Calculated properties

* iron platinum (FePt) (Pmma, #51): r2SCAN permittivity at 633 nm (ε1) 2.6, permittivity at 633 nm (ε2) 28
* Ba2CaAg3Sb4 (P-4m2, #115): r²SCAN+rVV10 permittivity at 633 nm (ε1) 10, permittivity at 633 nm (ε2) 10
* ZrPdAu2 (Pmmn): r2SCAN permittivity at 633 nm (ε1) 4.8, permittivity at 633 nm (ε2) 14
* ScNb2C2 (C2/c, #15): r2SCAN permittivity at 633 nm (ε1) 0.18, permittivity at 633 nm (ε2) 16
* Rh3ZnIn2 (P4/mmm, #123): r2SCAN permittivity at 633 nm (ε1) -0.33, permittivity at 633 nm (ε2) 20
* Sr2CuAs2 (C2/m, #12): r²SCAN+rVV10 permittivity at 633 nm (ε1) 15, permittivity at 633 nm (ε2) 13
* LaY4Te5 (Immm, #71): r²SCAN+rVV10 permittivity at 633 nm (ε1) -1.8, permittivity at 633 nm (ε2) 3.2
* Cu4AuSi (Imma): r2SCAN permittivity at 633 nm (ε1) -16, permittivity at 633 nm (ε2) 12
* Ti3PdN (I4/mcm, #140): r2SCAN permittivity at 633 nm (ε1) 1.1, permittivity at 633 nm (ε2) 16
* La4IrSn (C2/c, #15): r2SCAN permittivity at 633 nm (ε1) 0.10, permittivity at 633 nm (ε2) 21
* CaZr2Pd3 (P4/mmm, #123): r2SCAN permittivity at 633 nm (ε1) -4.2, permittivity at 633 nm (ε2) 13
* Nb2ZnAl3 (P63/mmc, #194): r2SCAN permittivity at 633 nm (ε1) 2.9, permittivity at 633 nm (ε2) 23